Computed values

Q: What does HSE06+D3(BJ)//r2SCAN+rVV10 give for Pt 4-mer on Si(111) with a complete CH<sub>3</sub> termination of one CH<sub>3</sub> on every top Si atom (lowest-energy structure found, unreacted with the surface) (remark: the same calculation in r2SCAN+rVV10 missed its lab check; rests on an intact structure that is metastable against reacting with the surface)?
A: The binding energy per atom relative to free atoms (positive = bound) is 2.89 eV and the energy to split into supported clusters of 2 and 2 atoms is 3.65 eV.